DFT results

Task: estimate the r2SCAN+rVV10 result for EuCl2 (space group Fm-3m).
Answer: formation enthalpy -2.81 eV per atom
Experiment gives EuCl2 (Pnma) a formation enthalpy of -2.85 eV/atom (298 K).

Q: What does r2SCAN+U give for perovskite InCrO₃?
A: The electron density-of-states effective mass is 0.35 mₑ, the minimum energy separation to the next conduction band for states near the CBM is 0.96 eV, the m*e along the lightest axis is 0.32 mₑ, the electron effective mass in the heaviest direction is 0.41 mₑ, the energy of the next band above the CBM at the same k-point, relative to the CBM is 1.06 eV and the valence-band DOS effective mass is 3.89 mₑ.

Q: What does r²SCAN give for the lanthanum osmium silicide LaOs₃Si₂ (space group P6/mmm)?
A: The D_calc is 12.57 g cm⁻³, the decomposition energy (negative if stable) is 196 meV per atom, the atomisation energy per atom is 6.71 eV per atom and the Fermi-level density of states is 0.61 per eV per atom.

Q: What does GGA-PBEsol give for CoIrIn₂ intermetallic (space group Fm3̄m)?
A: The maximum magnetic moment on an individual atom is 1.00 μB, the volume magnetization μ0M is 0.00 T, the abs((N_↑ − N_↓)/(N_↑ + N_↓)) at EF is 0.0 % and the energy of the lowest non-ferromagnetic order relative to the ferromagnetic state is -42 meV per magnetic atom.

Task: estimate the r2SCAN, averaged at 300 K result for the lead bismuth telluride PbBi₄Te₇ (space group P3̄m1).
Answer: average effective mass of holes 0.17 mₑ

Task: estimate the HSE result for BiSbCl4 (space group P1).
Answer: calculated direct band gap 2.06 eV

Task: estimate the r²SCAN result for the strontium mercury tantalum oxide Sr₃HgTa₂O₉ (space group P3̄m1).
Answer: effective hole mass mh* along the direction of largest mass 0.98 mₑ, energy separation between the highest and second-highest valence bands at the VBM k-point 0.10 eV, minimum energy separation to the next conduction band for states near the CBM 0.66 eV and minimum splitting between the top two valence bands near the VBM 0.00 eV

Q: What does r2SCAN+rVV10 give for NbOF₃ (space group Fmmm)?
A: The decomposition energy (negative if stable) is 34 meV per atom.

Q: What does r2SCAN+rVV10 give for Na₄Ti₂Se₃S₃ (space group P1)?
A: The formation enthalpy is -1.42 eV per atom.

Q: What does vdW-DF-cx give for the calcium beryllium silicide CaBeSi₂ (space group Cmcm)?
A: The D_calc is 2.62 g cm⁻³ and the Fermi-level density of states is 0.22 per eV per atom.

Q: What does r²SCAN give for the copper gallium bromide CuGaBr₄ (space group P4̄2c)?
A: The D_calc is 4.23 g cm⁻³, the decomposition energy (negative if stable) is -38 meV per atom and the atomisation energy per atom is 2.79 eV per atom.

Q: What does r2SCAN+D4 give for DySCl (space group Pmmn) (remark: without LO-TO splitting)?
A: The highest-frequency Γ mode without LO–TO splitting is 314 cm^-1.

Q: What does r²SCAN give for Na5LiO2Se (space group P4/mmm)?
A: The total magnetic moment per atom is 0.00 μB per atom.

Q: What does r²SCAN give for LiBeBN₂ (space group Pmm2)?
A: The volume per atom is 9.8 A^3/atom.

Task: estimate the r²SCAN result for KNb(BO₃)₂ (space group R3̄).
Answer: formation enthalpy -2.68 eV per atom

Task: estimate the r²SCAN result for CsCd4Sb3 (space group P4/mmm).
Answer: D_calc 6.00 g cm⁻³, decomposition energy (negative if stable) -6 meV per atom, atomisation energy per atom 1.87 eV per atom and Fermi-level density of states 0.07 per eV per atom

Q: What does a fit to the RPA's screening (on r2SCAN's bands) give for monoclinic Ga2S3 (space group Cc)?
A: The screening parameter μ is 1.25 Å⁻¹.

Task: estimate the r²SCAN result for Y3Cu2AuIn3 (space group P-62m).
Answer: formation enthalpy -0.59 eV per atom

Q: What does PBEsol, from the optical spectrum give for CaMgIn (space group P-62m) (wavelength: 300, thickness: 10)?
A: The free-carrier plasma energy is 3.31 eV.

Task: estimate the GGA-PBEsol result for the potassium barium germanide KBa₃Ge₄ (space group Pmm2).
Answer: bulk resistivity at room temperature 107.7 uOhm cm

Task: estimate the r²SCAN result for ThCoH3 (space group Pm-3m).
Answer: maximum magnetic moment on an individual atom 1.11 μB, volume magnetization μ0M 0.00 T, abs((N_↑ − N_↓)/(N_↑ + N_↓)) at EF 0.0 % and energy of the lowest non-ferromagnetic order relative to the ferromagnetic state -67.6 meV per magnetic atom

Task: estimate the r²SCAN result for CaTe3 (space group P3121).
Answer: volume per atom 33.9 A^3/atom

Q: What does r²SCAN give for NbH3As2O9 (space group Cc)?
A: The calculated bandgap is 3.81 eV.

Q: What does r²SCAN give for Sr₃GeN (space group Pm3̄m)?
A: The D_calc is 4.25 g cm⁻³, the decomposition energy (negative if stable) is 53 meV per atom, the atomisation energy per atom is 3.46 eV per atom and the Fermi-level density of states is 0.79 per eV per atom.